r2SCAN+rVV10//rev-vdW-DF2 predicts that the reaction Rh(acac)3* → Rh(acac)2* + acac* on Rh(111) precovered with 3.2 C2H5 per nm² (1.57 nm² cell, acac: acetylacetonate) (remark: the same calculation in rev-vdW-DF2 missed its lab check on clean surfaces' barriers; the energy of spin polarization is rev-vdW-DF2's; DFT didn't follow the whole path; the slab's lower magnetic state isn't used) has an ETS − EIS, with the adsorbed reactant as initial state of 1.65 eV. r2SCAN+rVV10//rev-vdW-DF2 gives the reaction CH₃CH₂OH* → CH₃CHOH* + H* on Ru(0001) precovered with 1.3 COD per nm² (1.59 nm² cell, cod: 1,5-cyclooctadiene) (remark: the same calculation in rev-vdW-DF2 missed its lab check on clean surfaces' barriers) an ETS − EIS, with the adsorbed reactant as initial state of 0.77 eV and an activation energy of the reverse reaction from the separately adsorbed products of 1.02 eV.